Calculated properties

| crystal | symmetry | case | theory | polarization anisotropy of the absorption onset with spin-orbit coupling [eV] | linear absorption coefficient at a wavelength of 589 nm including spin-orbit effects [per μm] | maximum theoretical photovoltaic efficiency of a 500 nm thick absorber layer including spin-orbit coupling [%] | ion-clamped dielectric constant (independent-particle approximation, SOC included) | Vd (with SOC) |
|---|---|---|---|---|---|---|---|---|
| BaGeTeO6 | P-6c2 | gap: HSE06, wavelength: 589, thickness: 500 | r2SCAN with spin-orbit coupling, by independent particles and with the shift to HSE06's gap | 0.03 | 0 | 0.0 | 3.21 | 48.7 |
| CaTe2O5 | P21/c | gap: HSE06, wavelength: 589, thickness: 500 | r2SCAN with spin-orbit coupling, by independent particles and with the shift to HSE06's gap | 0.24 | 0 | 0.0 | 3.77 | 27.1 |